DFT results

Calculations on the gas-phase bond fission of SnClBr3 yielding SnBr3 + Cl with ωB97M-V//ωB97X-D3(BJ) (remark: not checked against measurements) yield a dissociation energy at 0 K of 3.49 eV. With HSE06 on r2SCAN geometries, we obtain for an O atom (neighbours Zn at 1.90 Å (which has 4 O), Zn at 1.98 Å (4 O), Zn at 2.01 Å (4 O), Zn at 2.04 Å (4 O); 2.97 Å from the defect) at an O vacancy holding one H (charge +1; as H on metal; the missing O was bonded to 2 In and 2 Zn; nearest metals In at 1.9 Å, In at 2.4 Å, Zn at 2.8 Å, Zn at 2.8 Å and Zn at 3.0 Å) in InGaZnO4 quenched into the amorphous state at 270 K ps⁻¹ (remark: such values missed their lab check; a learned potential made the glass) a ¹⁷O QCC (C_Q) of 0.92 MHz and a η (EFG) of 0.72. With ωB97X-D3(BJ), we obtain for gaseous FeH2(CO)2⁺ (quartet, rearranged, cation of: dicarbonyldihydridoiron) a zero-point energy of 1.011 eV, a lowest harmonic frequency of 55 cm⁻¹ and a highest harmonic frequency ω_max of 3159 cm⁻¹. With ωB97X-D3(BJ), we obtain for gaseous PtF⁺ (triplet, cation of: platinum monofluoride) (remark: a ground state's spin is unsure) a zero-point energy of 0.043 eV and a harmonic frequency of 700 cm⁻¹. With r2SCAN+rVV10, we obtain for the reaction Si-C + H2O → Si-OH + H-C of one molecule with one Si-C bond in amorphous SiBCN with 8% H (modelled as Si28B24N54C8H10) (at one 1.81 Å bond picked as typical, with the attacked Si bonded to 2 N and 2 C, and the leaving C to 2 B and 2 Si at angles of 81°, 104° and 132° to the bond, in the product) (remark: the glass is a bond-switching model; other bonds change too; the attacked bond doesn't fully break) a Bader effective charge of the Si being attacked of 2.99 e, a leaving C Bader charge of -2.20 e, a net atomic charge of the molecule's O from Bader analysis of -1.38 e and a net Bader charge on the transferring H of 0.06 e. With r2SCAN+rVV10, we obtain for SnEt4 adsorbed on α-cristobalite SiO2(101) with 4.9 single silanols per nm² (undissociated, 0.61 molecules/nm²) an energy cost of deforming the surface to its adsorbed geometry of 0.07 eV, a molecular deformation energy on adsorption of 0.05 eV, an interaction energy of the deformed adsorbate and surface of -0.82 eV and a nonlocal dispersion component of E_ads of -0.46 eV. Calculations on the reaction Si-OH + HCl → Si-Cl + H2O of one molecule with one Si-OH bond in amorphous SiO2 with one OH group to six Si (modelled as Si36O75H6) (lowest found in a search over such bonds) with rev-vdW-DF2 on r2SCAN+rVV10 geometries (remark: barely checked against measurements; the glass is a bond-switching model; probably about 0.2 eV too low, to judge by coupled cluster on molecules) yield an energy of the activated complex relative to the free gas and the bare glass of 0.62 eV. Calculations on the gas-phase reaction HF + Si(OH)3(Si(OH)3) → SiH(OH)3 + SiF(OH)3 (second reactant: a molecular model of an oxygen vacancy, which is an Si-Si bond; surface modeled: silica) with transition-state theory with Eckart tunneling on PBE0-D3(BJ)//ωB97X-D3(BJ) (remark: not checked against measurements) yield a base-10 logarithm of the limiting high-pressure rate constant k∞ in cm³ molecule⁻¹ s⁻¹ at 100 °C of -27.3, a base-10 logarithm of the limiting high-pressure rate constant k∞ in cm³ molecule⁻¹ s⁻¹ at 200 °C of -24.4, a base-10 logarithm of the limiting high-pressure rate constant k∞ in cm³ molecule⁻¹ s⁻¹ at 300 °C of -22.5 and a base-10 logarithm of the limiting high-pressure rate constant k∞ in cm³ molecule⁻¹ s⁻¹ at 400 °C of -21.2. Calculations on the B self-interstitial in BN [F-43m] (charge 0, spin 1/2, about C2v symmetry, nucleus: N with 3 B at 1.28 to 1.43 Å, with the most spin) with HSE06 yield a ¹⁴N principal hyperfine coupling constant (smallest in magnitude) of -8.40 MHz, a principal component of A(¹⁴N) with the second-largest magnitude of -9.03 MHz, a largest-magnitude principal value of the ¹⁴N hyperfine tensor of 77.3 MHz and a core-polarization contribution to the ¹⁴N isotropic hyperfine coupling constant of -28.9 MHz. With r2SCAN-D4/SMD//B3LYP-D4, we obtain for HF-induced Ge-Ge bond breaking in Ge(GeH3)2(OH)-GeH3 (a germanium cluster model) in water (3 additional explicit water molecules, 1 M etchant, direct pathway without adduct formation) (remark: this method missed its lab check; ωB97M-V's barriers for Ge and SiGe are far above those from measured etch rates) a Gibbs energy of activation at 25 °C taken as the largest increase from the reactants or any preceding minimum of 130.8 kJ mol⁻¹ and a log10(k_Eyring/s⁻¹) per bond at 25 °C with 1 mol/L etchant of -10.1. Calculations on a H interstitial defect next to a H interstitial defect in alpha-Al2O3 (charge -1, spin 1/2, about C1 symmetry, nucleus: O with 4 Al at 1.88 to 1.98 Å and 1 H at 2.01 Å, 2.01 Å from the atom with the most spin) with PBEsol on HSE06 geometries (remark: this charge is never the stable one) yield an isotropic hyperfine parameter a for ¹⁷O of -38.1 MHz, a ¹⁷O dipolar hyperfine coupling T (A∥ = a_iso + 2T) of -10.0 MHz, an e²qQ/h for ¹⁷O of 2.14 MHz and a site spin magnetisation (Voronoi-cell integration) of 0.058 electrons. With r2SCAN+rVV10, we obtain for a free-standing (110) film of 4 cation layers cut from polar orthorhombic (Pca21) Hf0.5Zr0.5O2 (polar axis c, Hf and Zr in alternate planes, bare) (remark: not checked against measurements) a mean cation q_Bader (cation layer 1 from the surface, two-face average) of 2.58 e and a mean cation q_Bader (cation layer 2 from the surface, two-face average) of 2.65 e. Calculations on the gas-phase reaction Rh(Me-amd)3 + NH3 → Rh(NH2)(Me-amd)2 + HMe-amd (Me-amd: N,N'-dimethylacetamidinato) with transition-state theory on ωB97M-V//PBE0-D3(BJ) (remark: not checked against measurements; the saddle lies below the separated products; the reactants first form a complex; the barrier from the reactants' complex may be much higher) yield a decadic logarithm of the rate per molecule (s⁻¹) at T = 200 °C with 100 Pa of the co-reactant of -4.8, a decadic logarithm of the rate per molecule (s⁻¹) at T = 300 °C with 100 Pa of the co-reactant of -2.4 and a decadic logarithm of the rate per molecule (s⁻¹) at T = 400 °C with 100 Pa of the co-reactant of -0.6. With optB88-vdW//rev-vdW-DF2, we obtain for the SiCl3CH2CHCH2* → CH2CHCH2* + SiCl3* step on the Ni-terminated (100) facet of δ-Ni2Si, indexed with b < a < c (remark: the same calculation in rev-vdW-DF2 missed its lab check) a reaction barrier measured from the adsorbed reactant of 1.43 eV and a TS energy vs. gas-phase reactant of -0.33 eV. Calculations on a Cu interstitial defect in c-In2O3 with r2SCAN (remark: the spin is unsure; a lower state may be missing) yield a number of unpaired spins in charge state +3 of 2, a number of unpaired spins in charge state +2 of 1, a number of unpaired spins in charge state +1 of 0.0, a Cu site-projected magnetic moment inside the PAW augmentation sphere, defect charge +3 of 0.76 μ_B and a Cu site-projected magnetic moment inside the PAW augmentation sphere, defect charge +2 of 0.56 μ_B. With scalar-relativistic r2SCAN, we obtain for an isolated pair of neutral Mo atoms (lowest electronic state found, spin-unrestricted) a ⟨S²⟩ value at R = 0.3 Å of 2.01, a ⟨S²⟩ value at R = 0.35 Å of 0.00, a ⟨S²⟩ value at R = 0.4 Å of 1.77, a ⟨S²⟩ value at R = 0.45 Å of 2.00, a ⟨S²⟩ value at R = 0.5 Å of 2.02 and a ⟨S²⟩ value at R = 0.6 Å of 2.01. Calculations on the reaction [C5H4N]* + Mo(PhEt)2 → [C5H4N]Mo(PhEt)* + PhEt (Mo(PhEt)2 = bis(ethylbenzene)molybdenum) at a full inhibitor layer of pyridine (bound by pyridine → C5H4N* + ½ H2; 4.5 per nm²) on clean TiN(100) (1.78 nm² surface unit cell, gas-phase pressure of 10 Pa) with transition-state theory on r2SCAN+rVV10 (remark: not checked against measurements; from a constrained structure, not a true saddle; its electronic state is in doubt; with estimated vibrations) yield a log10(ν / s⁻¹) of the reaction out of the adsorbed state at 250 °C of 12.8 and a base-10 logarithm of the unimolecular rate constant from the adsorbed state in s⁻¹ at 250 °C of -44.8. Calculations on a surface O atom (bonded to H and Hf; 0.5 Å above the adsorbate-free surface's top heavy atom) beside reacted EtOH (split into C2H5O (on Hf) and H (on O)) on clean monoclinic HfO2(001) slab (adsorbed at a surface density of 0.95 × 10¹⁴ per cm²) with r2SCAN on r2SCAN+rVV10 geometries (remark: the surface is metastable, as it has a lower form; other products may be lower) yield a ground-state Bader charge of O of -1.32 e and a Bader charge on O in the core-hole state, including the charge of the hole of -0.79 e. With HSE06-D3(BJ)//r2SCAN+rVV10, we obtain for the reaction O-H* + HfCl4 → O-HfCl3* + HCl on OH-passivated 4H-SiC(0001) (one Si–OH bond per topmost Si) (surface cell area 0.98 nm²) (remark: not checked against measurements; on the hexagonally stacked one of this polytype's two terraces) a ΔEr for forming the adsorbed products from the non-interacting reactants of -1.57 eV, a reaction energy between isolated reactants and isolated products of -1.18 eV and a ΔE_des (gaseous product) of 0.39 eV. With HSE06, we obtain for H interstitial near the amorphous HfO2/amorphous InGa3Zn2O8 interface (depth of 1.1 Å in amorphous InGa3Zn2O8 from interface 1, 1 O neighbor(s) in charge state +1, 2 Zn neighbor(s) in charge state -1) (remark: one site in one model; one charge is only metastable; this method missed its lab check) a +1/-1 trap level above the valence band edge of amorphous InGa3Zn2O8 of 3.87 eV, an EC − Et (+1/-1, a-InGa3Zn2O8) of -1.01 eV, a +1/-1 trap level above the valence band edge of amorphous HfO2 of 3.34 eV and an EC − Et (+1/-1, a-HfO2) of 2.21 eV. With ωB97M-V//ωB97X-D3(BJ), we obtain for the reaction AlO(OH)(g) + e⁻ → AlO(g) + OH⁺(g) + 2e⁻ (remark: not checked against measurements) a thermochemical threshold at 0 K of 17.75 eV. Calculations on the gas-phase reaction P(OiPr)3 → PH(OiPr)2 + Me2CO with transition-state theory on ωB97M-V//PBE0-D3(BJ) (remark: not checked against measurements) yield a log10 of the high-pressure-limit rate constant in s⁻¹ at 200 °C of -15.5, a log10 of the high-pressure-limit rate constant in s⁻¹ at 300 °C of -10.4 and a log10 of the high-pressure-limit rate constant in s⁻¹ at 400 °C of -6.9. Calculations on ZnEt2 adsorbed on Ge(100)-(2×1), with one H on each dimer atom (coverage 0.78 per nm², reacted: split into ZnC2H5 (on Ge) and C2H5 (on Ge), 1 Zn-C bond opened) with HSE06-D3//r2SCAN+rVV10 (remark: not checked against measurements; other products may be lower) yield an adsorption energy of the reacted state relative to the gas-phase molecule (negative if exothermic) of -0.93 eV. With ωB97M-V/SMD//B3LYP-D4, we obtain for the aqueous cleavage of the Si-N bond of Si(NH2)3-NHSiH3 (a cluster model of silicon nitride) by acetic acid (microsolvated by 3 extra waters, 1 mol/L etchant, associative route) (remark: this method missed its lab check; in ωB97M-V/SMD it lies below a neighboring minimum, so is no barrier from that side) a ΔG(TS4) vs. separated reactants (H transfer, 25 °C) of 27.1 kJ mol⁻¹ and a ΔG‡ of TS5 measured from the separated reactants (H-transfer step, 25 °C) of 28.5 kJ mol⁻¹.